Simulation summary

Within r2SCAN+rVV10, a P atom (bonded to 2 Ru and 2 Al of the surface) of reacted PCl3 (split into P (on Al and Ru) and 3 × Cl (on Al and Ru)) on clean RuAl(110) (at a coverage of 1.00/nm²) (remark: other products may be lower) is found to have a closest P–Ru contact distance to the surface of 2.20 Å, a longest P–Ru bond length to the surface of 2.21 Å, a closest P–Al contact distance to the surface of 2.64 Å, a longest P–Al bond length to the surface of 2.66 Å and a vertical distance above the highest heavy atom of the adsorbate-free surface of 1.6 Å.